Relaxed structures from a DFT study of CH2CCH2 adsorbed on Hf/N-terminated HfN(100)

They can include metastable forms and reference structures, such as a clean host or a free molecule. Learned potentials proposed many of the starting structures, and made any amorphous part.

A slab (C3H4Hf40N40), relaxed in rev-vdW-DF2 with the first 40 atoms held:
87
Lattice="10.1277 0 0 0 10.1277 0 0 0 25" pbc="T T F"
N 0.01 0 6
Hf 5.074 0 6
N 3.048 1.013 6
Hf 8.112 1.013 6
Hf 1.023 2.026 6
N 6.087 2.026 6
Hf 4.061 3.038 6
N 9.125 3.038 6
N 2.035 4.051 6
Hf 7.099 4.051 6
Hf 0.01 5.064 6
N 5.074 5.064 6
Hf 3.048 6.077 6
N 8.112 6.077 6
N 1.023 7.089 6
Hf 6.087 7.089 6
N 4.061 8.102 6
Hf 9.125 8.102 6
Hf 2.035 9.115 6
N 7.099 9.115 6
Hf 0.01 0 8.265
N 5.074 0 8.265
Hf 3.048 1.013 8.265
N 8.112 1.013 8.265
N 1.023 2.026 8.265
Hf 6.087 2.026 8.265
N 4.061 3.038 8.265
Hf 9.125 3.038 8.265
Hf 2.035 4.051 8.265
N 7.099 4.051 8.265
N 0.01 5.064 8.265
Hf 5.074 5.064 8.265
N 3.048 6.077 8.265
Hf 8.112 6.077 8.265
Hf 1.023 7.089 8.265
N 6.087 7.089 8.265
Hf 4.061 8.102 8.265
N 9.125 8.102 8.265
N 2.035 9.115 8.265
Hf 7.099 9.115 8.265
Hf 8.118 1.02 10.521
Hf 1.026 2.02 10.534
Hf 4.065 3.046 10.527
Hf 7.091 4.077 10.526
Hf 10.121 5.073 10.531
Hf 3.068 6.082 10.529
Hf 6.078 7.073 10.496
Hf 9.122 8.087 10.531
Hf 2.049 9.104 10.535
Hf 5.059 10.108 10.527
N 3.049 1.008 10.561
N 6.088 2.027 10.563
N 9.119 3.047 10.559
N 2.032 4.058 10.569
N 5.074 5.066 10.576
N 8.106 6.082 10.598
N 1.028 7.083 10.573
N 4.066 8.096 10.599
N 7.098 9.115 10.551
N 0.013 10.12 10.556
N 6.118 7.152 12.604
Hf 0.009 0.003 12.706
Hf 3.048 1.006 12.718
Hf 6.086 2.018 12.708
Hf 9.128 3.034 12.71
Hf 2.03 4.037 12.714
Hf 1.013 7.087 12.72
Hf 7.114 9.139 12.694
N 7.096 4.036 12.803
N 3.028 6.065 12.806
N 5.083 10.119 12.846
N 8.116 1.019 12.852
N 1.023 2.02 12.861
N 4.055 3.026 12.862
Hf 5.056 5.028 12.87
N 10.117 5.067 12.855
Hf 8.055 6.094 12.9
Hf 4.108 8.067 12.902
N 9.12 8.106 12.851
N 2.049 9.097 12.859
C 5.612 6.139 14.856
C 7.005 6.123 15.17
C 4.763 7.247 15.167
H 7.441 5.12 15.318
H 3.702 6.989 15.326
H 7.392 6.859 15.899
H 5.122 7.997 15.897

A slab (C3H4Hf40N40), relaxed in rev-vdW-DF2 with the first 40 atoms held:
87
Lattice="10.1277 0 0 0 10.1277 0 0 0 25" pbc="T T F"
N 0.01 0 6
Hf 5.074 0 6
N 3.048 1.013 6
Hf 8.112 1.013 6
Hf 1.023 2.026 6
N 6.087 2.026 6
Hf 4.061 3.038 6
N 9.125 3.038 6
N 2.035 4.051 6
Hf 7.099 4.051 6
Hf 0.01 5.064 6
N 5.074 5.064 6
Hf 3.048 6.077 6
N 8.112 6.077 6
N 1.023 7.089 6
Hf 6.087 7.089 6
N 4.061 8.102 6
Hf 9.125 8.102 6
Hf 2.035 9.115 6
N 7.099 9.115 6
Hf 0.01 0 8.265
N 5.074 0 8.265
Hf 3.048 1.013 8.265
N 8.112 1.013 8.265
N 1.023 2.026 8.265
Hf 6.087 2.026 8.265
N 4.061 3.038 8.265
Hf 9.125 3.038 8.265
Hf 2.035 4.051 8.265
N 7.099 4.051 8.265
N 0.01 5.064 8.265
Hf 5.074 5.064 8.265
N 3.048 6.077 8.265
Hf 8.112 6.077 8.265
Hf 1.023 7.089 8.265
N 6.087 7.089 8.265
Hf 4.061 8.102 8.265
N 9.125 8.102 8.265
N 2.035 9.115 8.265
Hf 7.099 9.115 8.265
Hf 5.082 0.016 10.496
Hf 8.093 1.008 10.529
Hf 1.04 2.017 10.531
Hf 4.069 3.013 10.526
Hf 7.096 4.044 10.527
Hf 0.007 5.07 10.535
Hf 3.042 6.07 10.521
Hf 6.102 7.109 10.527
Hf 9.112 8.113 10.536
Hf 2.039 9.131 10.532
N 0.005 0.006 10.573
N 3.054 1.008 10.598
N 6.087 2.024 10.576
N 9.128 3.032 10.569
N 2.041 4.042 10.559
N 5.072 5.063 10.562
N 8.111 6.082 10.56
N 1.02 7.097 10.556
N 4.063 8.103 10.551
N 7.094 9.121 10.599
N 5.042 10.065 12.604
Hf 0.02 0.002 12.72
Hf 9.131 3.053 12.714
Hf 2.033 4.056 12.709
Hf 5.075 5.072 12.707
Hf 8.113 6.084 12.718
Hf 1.024 7.086 12.706
Hf 4.046 8.078 12.694
N 8.133 1.025 12.806
N 4.065 3.054 12.802
N 6.077 7.098 12.847
Hf 3.106 0.996 12.9
N 1.043 2.022 12.855
Hf 6.105 2.061 12.87
N 7.106 4.064 12.863
N 0.01 5.069 12.862
N 3.045 6.07 12.852
N 9.112 8.121 12.86
N 2.041 9.111 12.852
Hf 7.053 9.151 12.902
C 5.55 0.953 14.857
C 4.157 0.972 15.169
C 6.398 9.975 15.171
H 7.461 0.103 15.322
H 3.725 1.978 15.314
H 3.767 0.24 15.901
H 6.043 9.226 15.903

A slab (C3H4Hf40N40), relaxed in rev-vdW-DF2 with the first 40 atoms held:
87
Lattice="10.1277 0 0 0 10.1277 0 0 0 25" pbc="T T F"
N 0.01 0 6
Hf 5.074 0 6
N 3.048 1.013 6
Hf 8.112 1.013 6
Hf 1.023 2.026 6
N 6.087 2.026 6
Hf 4.061 3.038 6
N 9.125 3.038 6
N 2.035 4.051 6
Hf 7.099 4.051 6
Hf 0.01 5.064 6
N 5.074 5.064 6
Hf 3.048 6.077 6
N 8.112 6.077 6
N 1.023 7.089 6
Hf 6.087 7.089 6
N 4.061 8.102 6
Hf 9.125 8.102 6
Hf 2.035 9.115 6
N 7.099 9.115 6
Hf 0.01 0 8.265
N 5.074 0 8.265
Hf 3.048 1.013 8.265
N 8.112 1.013 8.265
N 1.023 2.026 8.265
Hf 6.087 2.026 8.265
N 4.061 3.038 8.265
Hf 9.125 3.038 8.265
Hf 2.035 4.051 8.265
N 7.099 4.051 8.265
N 0.01 5.064 8.265
Hf 5.074 5.064 8.265
N 3.048 6.077 8.265
Hf 8.112 6.077 8.265
Hf 1.023 7.089 8.265
N 6.087 7.089 8.265
Hf 4.061 8.102 8.265
N 9.125 8.102 8.265
N 2.035 9.115 8.265
Hf 7.099 9.115 8.265
Hf 5.064 0.004 10.543
Hf 8.096 1.003 10.532
Hf 1.038 2.049 10.526
N 6.076 2.029 10.54
Hf 4.045 3.042 10.534
Hf 7.11 4.04 10.525
Hf 0.053 5.075 10.506
Hf 3.015 6.066 10.491
Hf 6.083 7.095 10.528
Hf 9.145 8.088 10.521
Hf 2.025 9.098 10.52
N 0.01 0.004 10.578
N 3.038 1.008 10.578
N 9.137 3.04 10.559
N 2.041 4.048 10.614
N 5.077 5.065 10.558
N 8.12 6.07 10.583
N 1.023 7.094 10.63
N 4.054 8.095 10.604
N 7.101 9.103 10.565
N 3.137 6.024 12.614
Hf 3.053 1.037 12.726
Hf 6.094 2.017 12.697
Hf 9.11 3.013 12.698
Hf 5.109 5.041 12.696
N 10.103 5.002 12.668
Hf 8.155 6.084 12.738
Hf 7.072 9.118 12.714
Hf 10.124 10.113 12.715
N 1.019 2.042 12.84
N 6.087 7.079 12.846
Hf 3.999 8.07 12.787
N 9.11 8.114 12.811
N 2.024 9.165 12.795
N 8.112 1 12.864
N 4.055 3.054 12.859
N 7.113 4.05 12.854
N 5.052 10.117 12.866
Hf 2.014 4.183 12.979
Hf 1.06 7.076 13.046
C 1.635 5.727 14.847
H 3.614 6.681 15.003
C 2.525 6.869 15.035
H 9.64 5.283 15.179
C 0.303 6.042 15.235
H 2.26 7.595 15.822
H 0.114 6.825 15.985

A slab (C3H4Hf40N40), relaxed in rev-vdW-DF2 with the first 40 atoms held:
87
Lattice="10.1277 0 0 0 10.1277 0 0 0 25" pbc="T T F"
N 0.01 0 6
Hf 5.074 0 6
N 3.048 1.013 6
Hf 8.112 1.013 6
Hf 1.023 2.026 6
N 6.087 2.026 6
Hf 4.061 3.038 6
N 9.125 3.038 6
N 2.035 4.051 6
Hf 7.099 4.051 6
Hf 0.01 5.064 6
N 5.074 5.064 6
Hf 3.048 6.077 6
N 8.112 6.077 6
N 1.023 7.089 6
Hf 6.087 7.089 6
N 4.061 8.102 6
Hf 9.125 8.102 6
Hf 2.035 9.115 6
N 7.099 9.115 6
Hf 0.01 0 8.265
N 5.074 0 8.265
Hf 3.048 1.013 8.265
N 8.112 1.013 8.265
N 1.023 2.026 8.265
Hf 6.087 2.026 8.265
N 4.061 3.038 8.265
Hf 9.125 3.038 8.265
Hf 2.035 4.051 8.265
N 7.099 4.051 8.265
N 0.01 5.064 8.265
Hf 5.074 5.064 8.265
N 3.048 6.077 8.265
Hf 8.112 6.077 8.265
Hf 1.023 7.089 8.265
N 6.087 7.089 8.265
Hf 4.061 8.102 8.265
N 9.125 8.102 8.265
N 2.035 9.115 8.265
Hf 7.099 9.115 8.265
Hf 8.118 1.016 10.535
Hf 1.034 2.039 10.536
Hf 4.057 3.058 10.529
Hf 7.093 4.055 10.527
Hf 0.03 5.049 10.527
Hf 3.065 6.068 10.496
Hf 6.061 7.082 10.526
Hf 9.119 8.108 10.521
Hf 2.051 9.112 10.532
Hf 5.065 10.111 10.531
N 0.018 0.003 10.556
N 3.055 1.018 10.573
N 6.08 2.022 10.568
N 9.13 3.04 10.56
N 2.042 4.057 10.599
N 5.072 5.064 10.576
N 8.111 6.079 10.562
N 1.024 7.088 10.551
N 4.056 8.096 10.598
N 7.091 9.11 10.559
N 2.986 6.109 12.604
Hf 0.007 -0.001 12.706
Hf 3.051 1.003 12.72
Hf 6.102 2.02 12.714
Hf 9.133 3.038 12.718
Hf 8.121 6.076 12.707
Hf 1 7.105 12.694
Hf 7.104 9.118 12.709
N 4.074 3.018 12.805
N 0.02 5.074 12.847
N 6.103 7.087 12.802
N 8.118 1.014 12.862
N 1.042 2.039 12.86
N 7.113 4.045 12.863
Hf 2.072 4.099 12.902
Hf 5.11 5.045 12.869
Hf 4.045 8.044 12.901
N 9.119 8.107 12.852
N 2.033 9.11 12.852
N 5.071 10.108 12.855
C 4.002 5.599 14.856
C 2.898 4.749 15.17
C 4.019 6.993 15.169
H 3.157 3.687 15.319
H 5.024 7.423 15.32
H 2.147 5.101 15.902
H 3.285 7.381 15.9

A slab (C3H4Hf40N40), relaxed in rev-vdW-DF2 with the first 40 atoms held:
87
Lattice="10.1277 0 0 0 10.1277 0 0 0 25" pbc="T T F"
N 0.01 0 6
Hf 5.074 0 6
N 3.048 1.013 6
Hf 8.112 1.013 6
Hf 1.023 2.026 6
N 6.087 2.026 6
Hf 4.061 3.038 6
N 9.125 3.038 6
N 2.035 4.051 6
Hf 7.099 4.051 6
Hf 0.01 5.064 6
N 5.074 5.064 6
Hf 3.048 6.077 6
N 8.112 6.077 6
N 1.023 7.089 6
Hf 6.087 7.089 6
N 4.061 8.102 6
Hf 9.125 8.102 6
Hf 2.035 9.115 6
N 7.099 9.115 6
Hf 0.01 0 8.265
N 5.074 0 8.265
Hf 3.048 1.013 8.265
N 8.112 1.013 8.265
N 1.023 2.026 8.265
Hf 6.087 2.026 8.265
N 4.061 3.038 8.265
Hf 9.125 3.038 8.265
Hf 2.035 4.051 8.265
N 7.099 4.051 8.265
N 0.01 5.064 8.265
Hf 5.074 5.064 8.265
N 3.048 6.077 8.265
Hf 8.112 6.077 8.265
Hf 1.023 7.089 8.265
N 6.087 7.089 8.265
Hf 4.061 8.102 8.265
N 9.125 8.102 8.265
N 2.035 9.115 8.265
Hf 7.099 9.115 8.265
Hf 5.071 0.006 10.535
Hf 8.106 1.006 10.521
Hf 1.038 2.045 10.527
Hf 4.048 3.049 10.536
Hf 7.102 4.067 10.531
Hf 0.019 5.08 10.496
Hf 3.029 6.072 10.529
Hf 6.104 7.081 10.531
Hf 9.133 8.076 10.527
Hf 2.032 9.108 10.527
N 3.047 1.018 10.56
N 6.084 2.033 10.556
N 9.126 3.039 10.551
N 2.03 4.057 10.599
N 5.069 5.07 10.573
N 8.118 6.071 10.598
N 1.023 7.088 10.576
N 4.064 8.096 10.569
N 7.105 9.106 10.559
N 0.008 10.126 10.563
N 10.106 5.002 12.604
Hf 0.011 0.008 12.708
Hf 3.049 1.02 12.718
Hf 6.088 2.022 12.706
Hf 9.11 3.015 12.694
Hf 5.084 5.066 12.72
Hf 4.067 8.117 12.714
Hf 7.096 9.119 12.709
N 1.013 2.035 12.847
N 3.069 6.089 12.805
N 9.128 8.118 12.802
N 5.073 0.006 12.862
N 8.108 1.006 12.852
N 4.048 3.057 12.86
N 7.104 4.048 12.852
Hf 1.988 4.087 12.902
Hf 8.17 6.06 12.901
Hf 1.041 7.126 12.87
N 6.107 7.086 12.855
N 2.042 9.128 12.863
C 0.487 6.017 14.857
C 1.337 4.912 15.17
C 9.221 6.034 15.17
H 2.4 5.17 15.32
H 8.788 7.039 15.317
H 0.984 4.161 15.901
H 8.832 5.301 15.9
